{"formula": "methylated amorphous SiO2 with 2.8 Si-CH3/nm² and 1.4 OH/nm² (model of SiOCH)", "case": "reaction [C2H3O2]* + Ru(EtCp)(dmpd) → dmpd* + [C2H3O2]Ru(EtCp) (Ru(EtCp)(dmpd) = (2,4-dimethylpentadienyl)(ethylcyclopentadienyl)ruthenium) at a full inhibitor layer of acetic acid (bound by AcOH + OH* → C2H3O2* + H2O; 0.7 per nm²), supercell area of 1.45 nm²", "xc": "HSE06-D3(BJ)//r2SCAN+rVV10", "remark": "not checked against measurements; a higher saddle may lie on the way; from a constrained structure, not a true saddle; one patch of a glass that a learned potential made; the slab may have a lower form", "saddle-point energy relative to the isolated reactants [eV]": 3.51, "ETS − EIS, with the adsorbed state as initial state (IS) [eV]": 4.29}
{"formula": "amorphous Al2O3 surface with an OH density of 7.2 nm⁻²", "case": "reaction [C4H11O3Si]* + Mo(CO)6 → [C4H11O3Si]Mo(CO)5* + CO at a full inhibitor layer of butyltrihydroxysilane (bound by Si(nBu)(OH)3 + OH* → SiC4H11O3* + H2O; 3.6 per nm²), less one molecule per cell,, supercell area of 1.11 nm²", "xc": "ωB97M-V//r2SCAN+rVV10", "remark": "not checked against measurements; one patch of a glass that a learned potential made; the reference layer relaxed to a lower form; the slab has a lower form", "saddle-point energy relative to the isolated reactants [eV]": 0.51, "ETS − EIS, with the adsorbed state as initial state (IS) [eV]": 1.31, "ΔE_rxn (separated reactants → adsorbed products) [eV]": -0.06, "ΔE, separated reactants → separated products [eV]": 0.13}
{"formula": "clean tungsten (110) surface", "case": "reaction MoO2Cl2 → MoO2Cl* + Cl* at a full inhibitor layer of butanal (bound by butanal → C4H7O* + ½ H2; 4.0 per nm²), less one molecule per cell,, supercell area of 1.48 nm²", "xc": "r2SCAN+rVV10", "remark": "not checked against measurements; an unconfirmed saddle", "saddle-point energy relative to the isolated reactants [eV]": -4.22, "ETS − EIS, with the adsorbed state as initial state (IS) [eV]": 0.03}
{"formula": "bare Ru(0001)", "case": "reaction [C2H5O]* + Ru(chd)(CO)3 → [C2H5O]Ru(chd)(CO)2* + CO (Ru(chd)(CO)3 = tricarbonyl(1,3-cyclohexadiene)ruthenium) at a full inhibitor layer of ethanol (bound by EtOH → C2H5O* + ½ H2; 5.7 per nm²), 1.57 nm² cell", "xc": "optB88-vdW//r2SCAN+rVV10", "remark": "not checked against measurements; the top may be a constrained point on the way into the layer", "saddle-point energy relative to the isolated reactants [eV]": 2.03}
{"formula": "amorphous HfO2 with 6.7 OH per nm²", "case": "reaction Hf(NEtMe)4 → HfC12H32N4(H)* (in which the surface's O-H bond parts, with what it took from the surface in brackets; Hf(NEtMe)4 = tetrakis(ethylmethylamido)hafnium) at a full inhibitor layer of bis(dimethylamino)dimethylsilane (bound by SiMe2(NMe2)2 + H* → SiC4H12N* + C2H7N; 1.7 per nm²), 1.19 nm² cell", "xc": "ωB97M-V//r2SCAN+rVV10", "remark": "not checked against measurements; one patch of a glass that a learned potential made", "saddle-point energy relative to the isolated reactants [eV]": -0.64, "ETS − EIS, with the adsorbed state as initial state (IS) [eV]": 0.53, "ΔE‡ shift of the TS level by the inhibitor (inhibited − uninhibited, best site on each) [eV]": 1.01}
{"formula": "amorphous MoO3 with 4.1 × 10¹⁴ OH/cm² (model of Mo native oxide)", "case": "reaction O-H* + Ru(dmpd)2 → O-Ru(dmpd)* + Hdmpd (Ru(dmpd)2 = bis(2,4-dimethylpentadienyl)ruthenium), supercell area of 1.46 nm²", "xc": "HSE06-D3(BJ)//r2SCAN+rVV10", "remark": "r2SCAN+rVV10 missed its lab check on barriers; from a constrained structure, not a true saddle; one patch of a glass that a learned potential made", "saddle-point energy relative to the isolated reactants [eV]": 0.32}
{"formula": "amorphous Si3N4 with 4.3 NH2 and 4.3 NH per nm²", "case": "reaction N-H* + MoO2Cl2 → N-MoO2Cl* + HCl at a full inhibitor layer of pinacolborane (bound by HBpin + H* → BC6H12O2* + H2; 1.7 per nm²), less one molecule per cell,, 1.16 nm² cell", "xc": "rev-vdW-DF2//r2SCAN+rVV10", "remark": "not checked against measurements; its edge-sharing tetrahedra may be unusually reactive; one patch of a glass that a learned potential made; the slab has a lower form", "saddle-point energy relative to the isolated reactants [eV]": -0.08, "ETS − EIS, with the adsorbed state as initial state (IS) [eV]": 1.20, "ΔE_rxn (separated reactants → adsorbed products) [eV]": -0.46, "ΔE, separated reactants → separated products [eV]": -0.01}
{"formula": "clean molybdenum (110) surface", "case": "reaction MoOF4 → MoF4* + O*, supercell area of 1.12 nm²", "xc": "optB88-vdW//r2SCAN+rVV10", "remark": "r2SCAN+rVV10 missed its lab check on barriers; a higher saddle may lie on the way; a lower path may exist", "saddle-point energy relative to the isolated reactants [eV]": -3.56, "largest on-path barrier, referenced to a local minimum along the path [eV]": 0.06}
{"formula": "amorphous TiO2 with 4.1 OH per nm²", "case": "reaction O-H* + Hf(NMe2)4 → O-Hf(NMe2)3* + HNMe2 (Hf(NMe2)4 = tetrakis(dimethylamido)hafnium) at a full inhibitor layer of trimethoxy(propyl)silane (bound by Si(nPr)(OMe)3 + H* → SiC5H13O2* + CH4O; 2.0 per nm²), less one molecule per cell,, 1.46 nm² cell", "xc": "optB88-vdW//r2SCAN+rVV10", "remark": "not checked against measurements; from a constrained structure, not a true saddle; one patch of a glass that a learned potential made", "saddle-point energy relative to the isolated reactants [eV]": -1.13, "ETS − EIS, with the adsorbed state as initial state (IS) [eV]": 0.13, "ΔE‡ shift of the TS level by the inhibitor (inhibited − uninhibited, best site on each) [eV]": 1.04}
{"formula": "clean copper (111) surface", "case": "reaction Hf(OtBu)4 → C16H35HfO4* + H* (by C-H scission; Hf(OtBu)4 = tetrakis(tert-butoxo)hafnium) at a full inhibitor layer of pyridine (bound by pyridine → C5H4N* + ½ H2; 4.7 per nm²), less one molecule per cell,, supercell area of 1.48 nm²", "xc": "rev-vdW-DF2//r2SCAN+rVV10", "remark": "not checked against measurements", "saddle-point energy relative to the isolated reactants [eV]": 1.15, "ETS − EIS, with the adsorbed state as initial state (IS) [eV]": 1.94, "ΔE‡ shift of the TS level by the inhibitor (inhibited − uninhibited, best site on each) [eV]": 0.68, "ΔE_rxn (separated reactants → adsorbed products) [eV]": 0.80}
{"formula": "bare TiN(100)", "case": "reaction Mo(cht)(CO)3 → C10H7MoO3* + H* (by C-H scission, with the H going to the surface's N; Mo(cht)(CO)3 = tricarbonyl(cycloheptatriene)molybdenum), 1.16 nm² cell", "xc": "RPBE//r2SCAN+rVV10", "remark": "r2SCAN+rVV10 missed its lab check on barriers", "saddle-point energy relative to the isolated reactants [eV]": 2.11}
{"formula": "disordered RuO2 layer on Ru(0001), with 3.8 OH per nm² (a model of ruthenium's native oxide)", "case": "reaction [C4H12NSi]* + Ru(tmm)(CO)3 → [C4H12NSi]Ru(tmm)(CO)2* + CO (Ru(tmm)(CO)3 = tricarbonyl(trimethylenemethane)ruthenium) at a full inhibitor layer of bis(dimethylamino)dimethylsilane (bound by SiMe2(NMe2)2 + H* → SiC4H12N* + C2H7N; 1.9 per nm²), less one molecule per cell,, 1.57 nm² cell", "xc": "r2SCAN+rVV10", "remark": "not checked against measurements; an unconfirmed saddle; one patch of a glass that a learned potential made", "saddle-point energy relative to the isolated reactants [eV]": 1.16, "ETS − EIS, with the adsorbed state as initial state (IS) [eV]": 2.09}